## (CH₆N₃)(N₃O₄) (space group P1̄, triclinic)
r2SCAN+rVV10 results
magnetic moment: 0.00 Bohr magnetons per atom

## NbAu (space group P4/nmm, tetragonal)
r2SCAN meta-GGA results
remark: the magnetic order is undecided
magnetic moment: 0.00 Bohr magnetons per atom

## BaCo5As3 (space group Cmcm)
r2SCAN meta-GGA results
magnetic moment: 0.00 Bohr magnetons per atom

## Fe₃Zn₄ (space group I4/mmm, tetragonal)
r2SCAN meta-GGA results
magnetic moment: 1.15 Bohr magnetons per atom

## Ca[B(OH)₄]₂·2H₂O (space group P2/c, monoclinic)
r2SCAN+rVV10 results
magnetic moment: 0.00 Bohr magnetons per atom

## Ni₆SnTe₂ (space group I4̄m2, tetragonal)
r2SCAN meta-GGA results
remark: the magnetic order is undecided
magnetic moment: 0.02 Bohr magnetons per atom

## ScGaO3 (space group C2/m)
r2SCAN meta-GGA results
magnetic moment: 0.00 Bohr magnetons per atom

## Zr₅H₈ (space group I4/m, tetragonal)
r2SCAN meta-GGA results
magnetic moment: 0.00 Bohr magnetons per atom

## half-Heusler LiCdSb
r2SCAN meta-GGA results
magnetic moment: 0.00 Bohr magnetons per atom

## W₂MnB₂ (space group P4/mbm, tetragonal)
r2SCAN meta-GGA results
magnetic moment: 0.00 Bohr magnetons per atom

## La₂SnO₂ (space group I4/mmm, tetragonal)
r2SCAN meta-GGA results
magnetic moment: 0.00 Bohr magnetons per atom

## LaMn4Si2 (space group P42/mnm)
r2SCAN meta-GGA results
magnetic moment: 0.00 Bohr magnetons per atom

## MgMn₆Sn₆ (space group P6/mmm, hexagonal)
r2SCAN meta-GGA results
magnetic moment: 0.00 Bohr magnetons per atom

## disulphur dinitride (S₂N₂) (space group P2₁/c, monoclinic)
rev-vdW-DF2 results
magnetic moment: 0.00 Bohr magnetons per atom

## AgInI₄ (space group P2/c, monoclinic)
r2SCAN+rVV10 results
magnetic moment: 0.00 Bohr magnetons per atom

## Na2MgGeO4 (space group Pc)
r2SCAN meta-GGA results
magnetic moment: 0.00 Bohr magnetons per atom

## AgMg₂AlSe₄ (space group Pmn2₁, orthorhombic)
r2SCAN meta-GGA results
magnetic moment: 0.00 Bohr magnetons per atom

## Mg4CdS5 (space group R3m)
HSE06 hybrid DFT results
magnetic moment: 0.00 Bohr magnetons per atom

## CsSc2F7 (space group Cmmm)
r2SCAN+rVV10 results
magnetic moment: 0.00 Bohr magnetons per atom

## CaMn₁₆O₃₂ (space group P1, triclinic)
r2SCAN+U results
magnetic moment: 0.00 Bohr magnetons per atom

## YSc₂Al (space group P4/mmm, tetragonal)
r2SCAN meta-GGA results
magnetic moment: 0.37 Bohr magnetons per atom

## Sc₃SnB (space group Pm3̄m, cubic)
r2SCAN meta-GGA results
magnetic moment: 0.00 Bohr magnetons per atom

## Ge7SiTe8 (space group Fm-3m)
r2SCAN+rVV10 results
magnetic moment: 0.00 Bohr magnetons per atom

## SmMgTl (space group P6̄2m, hexagonal)
r2SCAN+rVV10 results
remark: 4f moments left out
magnetic moment: 0.00 Bohr magnetons per atom

## CsCl-type CaTl (space group Pm-3m)
r2SCAN meta-GGA results
magnetic moment: 0.00 Bohr magnetons per atom

## KLiZrSe₃ (space group Cmcm, orthorhombic)
HSE06 hybrid DFT results
magnetic moment: 0.00 Bohr magnetons per atom

## Ti₄In₂C (space group I4₁/amd, tetragonal)
r2SCAN meta-GGA results
magnetic moment: 0.20 Bohr magnetons per atom

## As₁₆S₁₇ (space group P1, triclinic)
r2SCAN meta-GGA results
magnetic moment: 0.00 Bohr magnetons per atom

## rock-salt yttrium monoarsenide (space group Fm3̄m, cubic)
r2SCAN meta-GGA results
magnetic moment: 0.00 Bohr magnetons per atom

## BaGa₂SiS₆ (space group P1, triclinic)
HSE06 hybrid DFT results
magnetic moment: 0.00 Bohr magnetons per atom

## Cs₂Na₄Zn₂O₅ (space group P4₂/mnm, tetragonal)
r2SCAN+rVV10 results
magnetic moment: 0.00 Bohr magnetons per atom

## anti-Ruddlesden-Popper Sr4P2O (space group I4/mmm)
r2SCAN+rVV10 results
magnetic moment: 0.00 Bohr magnetons per atom